Simulation summary

At the DFT (PBEsol) level, ordered Sn<sub>0.25</sub>Ge<sub>0.125</sub>Si<sub>0.625</sub> (P3m1) (under biaxial strain of +1.6% in the (0001) plane, other dimensions fixed) (remark: doubtful: the average over energy may be far from the value at the Fermi level itself, and can even change the other way) shows an electronic DOS in a window of about ±0.2 eV centered on the Fermi energy of 0.100 states/eV per atom.

At the DFT-LDA level, Au<sub>8</sub>Sn (I4/mmm) (keeping the Pt<sub>8</sub>Sn lattice) (remark: doubtful) shows an electronic DOS in a window of about ±0.2 eV centered on the Fermi energy of 0.256 states/eV per atom.

According to WC, Hf2TaCN2 (I4mm) (on the lattice of Hf2ZrCN2) has an electronic DOS in a window of about ±0.2 eV centered on the Fermi energy of 0.286 states/eV per atom.

According to DFT (PBEsol), Ti2Ni (I4/mmm) (on the lattice of Ti2Au) has an electronic DOS in a window of about ±0.2 eV centered on the Fermi energy of 1.092 states/eV per atom, a ⟨v<sub>F</sub>⟩ of 2.545 10⁵ m/s, an intraband plasma frequency ω<sub>p</sub> (isotropic average) of 3.896 eV, a ħω_p,ab of 3.747 eV, an ω<sub>p</sub> ∥ c of 4.177 eV and a ρ<sub>0λ</sub> averaged over transport directions of 10.52 10⁻¹⁶ Ω m².

According to DFT-LDA, ordered Hf<sub>0.75</sub>Zr<sub>0.25</sub>N (Cmmm) has an electronic DOS in a window of about ±0.2 eV centered on the Fermi energy of 0.305 states/eV per atom.

According to N12, PtNiSi (P3m1) (+3.6% uniaxial deformation along [1-100], cell otherwise fixed) has an electronic DOS in a window of about ±0.2 eV centered on the Fermi energy of 0.447 states/eV per atom, a strain energy E<sub>s</sub> of 14.38 meV/atom and a stress along the uniaxial loading direction (positive for tension) of 9.568 GPa.

At the r2SCAN meta-GGA level, YNi<sub>4</sub>Ga (Cmmm) shows an electronic DOS in a window of about ±0.2 eV centered on the Fermi energy of 0.552 states/eV per atom.

According to DFT-LDA, La<sub>2</sub>Y<sub>2</sub>Ge<sub>2</sub>O (I4/mmm) (remark: doubtful: the average over energy may be far from the value at the Fermi level itself, and can even change the other way) has an electronic DOS in a window of about ±0.2 eV centered on the Fermi energy of 0.966 states/eV per atom.

According to DFT-LDA, In<sub>5</sub>N<sub>4</sub> (R-3m) has an electronic DOS in a window of about ±0.2 eV centered on the Fermi energy of 0.082 states/eV per atom.

According to TPSS, V3Mo2Ru (P4/mmm) has an electronic DOS in a window of about ±0.2 eV centered on the Fermi energy of 0.701 states/eV per atom.

At the optB88-vdW level, BiIn<sub>3</sub>Te<sub>6</sub> (R3m) shows an electronic DOS in a window of about ±0.2 eV centered on the Fermi energy of 0.337 states/eV per atom.

At the rMS-RPBEl level, Mg<sub>2</sub>LiNi (P4/mmm) shows an electronic DOS in a window of about ±0.2 eV centered on the Fermi energy of 0.595 states/eV per atom.